Calculations on randomly distributed substitutional Cu on Al sites in Al1 Cu3 (Pmmn) (25% of Al sites, equivalent to 6.2 per 100 total lattice sites) with PBEsol yield a minimum Al–Al nearest-neighbor distance of 3.60 Å, a minimum Al–Cu nearest-neighbor distance of 2.54 Å and a minimum Cu–Cu nearest-neighbor distance of 2.52 Å.